Calculated properties

Q: What does r2SCAN+rVV10 give for AgInOCl2 (space group Pmmn)?
A: The magnetization M is 0.0 Bohr magnetons per atom.

Task: estimate the DFT (PBE) result for orthorhombic MgZnSb (space group Pnma).
Answer: mean atomic volume 23 Å^3/atom

Task: estimate the PET-MAD corrected by r2SCAN result for tetragonal Nb5Sb4 (space group I4/m).
Answer: latent heat of melting normalised by the volume of the cold crystalline solid 2.46 kJ/cm³

Q: What does r2SCAN meta-GGA give for hexagonal MoOs2B(10-11) surface (space group P-6m2)?
A: The specific surface energy is 3.2 J m-2.

Q: What does r2SCAN+rVV10 give for hexagonal BaAl2As2 (space group P63/mmc)?
A: The elastic shear modulus is 39 GPa and the Young's modulus (Y) is 95.9 GPa.

Q: What does r2SCAN meta-GGA give for tetragonal YNi4Be4 (space group I4/mmm)?
A: The mean atomic volume is 11 Å^3/atom.

Q: What does r2SCAN meta-GGA give for Th4Pa3Ru3 (space group P63mc)?
A: The K0 is 90 GPa.

Task: estimate the HSEsol result for MgP4 (space group P21/c).
Answer: calculated Eg (direct) 1.20 eV, mass per unit volume 2.56 g/cc and decomposition energy ΔEd (compound minus competing phases) -106 meV/atom
Experiment gives MgP4 (P21/c) a density of 2.56 g/cm³ (CdP4 type, powder, directly measured density).